DFT results

H-terminated Si(100)-(2×1) (one H per dimer atom), band of the N-C stretch of CH3 bonded to N (mixed with the C-C stretch of CH3 bonded to C; 2 modes per cell) at the reacting site after the step Si-H* + Hf(NEtMe)4 → Si-Hf(NEtMe)3* + HNEtMe, 1.2 nm² cell by r2SCAN+rVV10 (remark: the product may have lower forms) => share of the assigned vibration in the band 45 %
freestanding ZrO$_{2}$ membrane with (101) faces and 6 cation layers, derived from the tetragonal P42/nmc polymorph, indexed on a 3.6 × 3.6 × 5.2 Å cell, bare, doped with 1 Nb for Zr and 1 N for O per 45 Å² cell, dopants in the middle layers by r2SCAN+rVV10 (remark: not checked against measurements) => E$_{sol}$, Nb from monoclinic NbON, monoclinic ZrO$_{2}$ given off 0.583 eV per Nb, absolute difference in vacuum-level step between the doped and undoped films 0.07 eV
a bilayer of ZrSSe (S-Zr-Se from the bottom) on SnS2 in AbC BcA stacking, sites lettered from the bottom, anions in capitals, strained to a common lattice by rev-vdW-DF2 (remark: not checked against measurements) => E$_{VBM}$ − E$_{vac}$ (top side) -5.965 eV, CBM energy referenced to the top-surface vacuum level -5.563 eV
clean GaN(10$\bar{1}$0) surface, ordered monolayer of the phosphonic acid C12H11O3P (R-PO(OH)2 → RPO3H* + H*, R = biphenyl-4-yl, H* on a surface anion), 4.06 molecules per nm², 2 per cell by optB88-vdW on rev-vdW-DF2 geometries (remark: not checked against measurements; protons moved, so the layer isn't quite the equation's product) => SAM formation energy per molecule vs the unfunctionalized surface and gas-phase precursor (negative if exothermic) -5.37 eV
bare (111)-oriented iridium surface, ordered monolayer of the thiol C12H10S (R-SH → RS* + ½ H2, R = biphenyl-4-yl), 3.93 molecules per nm², 2 per cell by optB88-vdW on rev-vdW-DF2 geometries (remark: this kind of calculation missed its lab check; such changes were mostly too negative; noisy by about 0.05 eV) => work function shift ΔΦ on coating -1.94 eV
intermediate in the aqueous oxidation of the Si-H bond of Si(SiH3)F2-H (a cluster model of silicon) by H2SO5, 3 further explicit waters, etchant at 1 mol/L, its parts already together, multistep oxidation; at this point: adduct by B3LYP-D4/C-PCM => silicon–hydrogen separation along the bond to the leaving group 1.485 Å, Si-O bond length (entering group) 1.915 Å, angle θ between the newly formed bond and the bond to the leaving group (LG) 79 deg
interstitial Ag near the interface of amorphous HfO2 on amorphous InGaZn4O7, 3.7 Å into the amorphous InGaZn4O7 from interface 2, bonded to 4 O at charge +5, bonded to 3 O + 3 Zn at charge +1 by TASK (remark: one site in one model; includes a wider rearrangement of the stack; involves a charge at which the stack's own anions bond to each other; the defect moves or rebonds away from this site; not converged with the cell's size; its depth differs with its charge) => effective electron correlation energy, U_eff, of the defect in charge state +4 0.34 eV
decomposition of surface-bound CH$_{3}$OH to surface-bound CH$_{2}$OH and H on Ru(0001) with 5.9 coadsorbed O atoms per nm², 1.02 nm² cell by harmonic transition-state theory on rev-vdW-DF2 (remark: this method missed its lab check on clean surfaces' barriers; the barrier may be too high, as the path starts above the reactants' lowest state; any barrier to entering the layer is left out) => log10(reaction probability per collision from the gas) at 300 °C, site blocking by the layer ignored -3.7
gas-phase dissociative electron attachment e⁻ + SiCl3(iPr-amd) → SiCl3 + iPr-amd⁻, iPr-amd: N,N'-diisopropylacetamidinato by B2GP-PLYP-D3(BJ)//ωB97X-D3(BJ) (remark: not checked against measurements) => thermochemical onset at 0 K 2.40 eV
tetragonal perovskite PbTiO$_{3}$, K at the Pb position (KPb), with the pure elements as reservoirs by r2SCAN with HSE06 band edges (remark: not checked against measurements) => defect formation enthalpy with the Fermi energy at midgap -1.40 eV, defect charge state q (E$_{F}$ at midgap) -1 e
polar orthorhombic (Pca21) ZrO2 with Ce on 12.5% of the cation sites, (111) film at 0% biaxial strain, one quasi-random Zr28Ce4O64 cell by r2SCAN+rVV10 => average polar anion displacement relative to the fluorite structure 0.262 Å
vanadium on Zr's site in free-standing monolayer ZrNCl (β) by HSE06 hybrid DFT (remark: such values missed their lab check) => trap level E$_{t}$ − E$_{v}$ (0/+) 1.53 eV, trap depth E$_{c}$ − E$_{t}$ (0/+) 1.36 eV, (+1/0) transition level referenced to vacuum -5.90 eV, trap level E$_{t}$ − E$_{v}$ (-/0) 2.14 eV, trap depth E$_{c}$ − E$_{t}$ (-/0) 0.75 eV, (0/-1) transition level referenced to vacuum -5.29 eV
amorphous In-Ga oxide (In:Ga = 3:1), O atom (bonded to 3 In and 1 Ga; 3.61 Å from the defect) at an O vacancy (charge +2; the missing O was bonded to 2 In and 2 Ga; nearest metals Ga at 2.3 Å, In at 2.3 Å, Ga at 2.4 Å, In at 2.6 Å and Ga at 3.4 Å) by r2SCAN meta-GGA (remark: not checked against measurements; a learned potential made the glass; includes a lasting rearrangement of the glass; without the cell's charged background, about 0.2 eV higher per unit of positive charge; with the core hole its sign may differ) => ΔE$_{B}$(O 1s, initial state) with respect to the pristine-film O average 0.26 eV, O 1s BE shift (initial state only, same atom, defective minus pristine) 0.04 eV
bare (111)-oriented nickel surface, ordered monolayer of the alkyne C14H26 (R-C≡CH → RCC* + ½ H2, R = dodecyl), 4.81 molecules per nm², 1 per cell by rev-vdW-DF2 (remark: not checked against measurements; uncertain by about 0.2 μB) => Δμ$_{spin}$ of the ferromagnetic slab (coated − uncoated) -1.5 μB per molecule
loss of one O atom from adsorbed HCHO to the surface, forming CH$_{2}$* and O*, on Al-terminated Ni$_{2}$Al$_{3}$(10$\bar{1}$1) by rev-vdW-DF2 => C-O bond length in the transition state (breaking bond) 2.12 Å, imaginary frequency of the transition state (magnitude, rigid slab) 353 1/cm, net adsorbate charge at the transition state from Bader analysis -2.14 e, zero-point energy correction to the forward activation energy -0.09 eV
Nb in place of one Si atom 4.5 Å below the Mo/Si-terminated tetragonal MoSi2(110) surface by BEEF-vdW on rescaled rev-vdW-DF2 geometries (remark: the same calculation in rev-vdW-DF2 missed its lab check on pure metals) => substitution energy of Nb for Si relative to bulk Nb and bulk Si 2.31 eV